DFT results

Within RPBE ΔSCF on r2SCAN+rVV10 geometries, a surface W atom (bonded to 10 W, and to Si of the adsorbate; level with the adsorbate-free surface's top heavy atom) beside reacted Si(nPr)(OMe)3 (split into C5H13O2Si (on W) and CH3O (on W)) on adsorbate-free W(110) (surface concentration Γ = 0.67 nm⁻²) (remark: its lab check passed, but had no case like this; other products may be lower) is found to have a core-level W 4f7/2 binding energy (from the Fermi level, calibrated to one measured line) of 30.92 eV and a core-level W 4f7/2 binding-energy shift (relative to the substrate's own line) of -0.48 eV.